Simulation summary

r2SCAN with half a core hole run on Ga-Zn-O in the amorphous phase (Ga:Zn at. ratio 2:1), O atom (neighbours Ga at 1.89 Å (which has 4 O), Ga at 1.91 Å (5 O), Ga at 1.98 Å (5 O), Zn at 2.12 Å (4 O); 3.74 Å from the defect) at an O vacancy (charge +2; the missing O was bonded to 2 Ga and 1 Zn; nearest metals Zn at 2.2 Å, Ga at 2.9 Å, Ga at 3.4 Å, Ga at 3.4 Å and Zn at 3.4 Å), spectral broadening 1 eV, measured ZnO peak used as the energy calibration standard (remark: such values missed their lab check; a learned potential made the glass; includes a lasting rearrangement of the glass) finished: O K-edge onset energy (σ = 0.25 Mb) = 533.10 eV, O K-edge XAS centroid (528–548 eV) = 539.59 eV, O K-edge XANES peak energy (peak 1 of 2) = 535.3 eV, energy of the 2nd of 2 peaks in the O K-edge XANES = 542.4 eV
r2SCAN on HSE06 geometries run on monoclinic HfO₂, tantalum–scandium complex (Ta_Hf–Sc_Hf), charge +1, spin 1/2, about C1 symmetry, nucleus: O with 3 Hf at 2.04 to 2.18 Å, 2.72 Å from the atom with the most spin (remark: the sign means little, as η is near 1) finished: ¹⁷O quadrupole coupling constant = 1.31 MHz
HISS run on wurtzite GaN [P63mc], In on Ga's site next to a vacancy of Ga, net spin 2 μB at charge -1 and 1 μB at charge -2, in a metastable form at charge -2 (remark: such barriers missed their lab check, and real ones can be far lower) finished: Marcus barrier for electron capture in charge state -1 = 0.39 eV, hole capture barrier from Marcus theory (initial charge state -2) = 0.89 eV
r2SCAN+rVV10 run on H-terminated 4H-SiC(0001̄) (one H per top C) with 1.0 H per nm² replaced by I, 0.98 nm² supercell (remark: on the hexagonally stacked one of this polytype's two terraces) finished: initial-state mean Bader charge of the surface carbon atoms that go on to bond 1 added I = -2.19 e, final-state mean Bader charge of surface carbon bonded to 1 added I = -2.20 e, mean d(C–Si) of intact back bonds, pre-modification, surface C receiving 1 added I = 1.873 Å, mean interatomic distance along intact C–Si back bonds in the modified surface, for surface C binding 1 added I = 1.887 Å